## Hf4CdZn(110) slab in Cmmm, orthorhombic
r²SCAN results
work function Φ: 3.8 eV

## Ta3Mo5 in Immm, orthorhombic
r²SCAN results
ρ: 12.91 g cm⁻³
energy relative to competing phases: 3 meV atom⁻¹
DOS at the Fermi level: 0.43 per eV per atom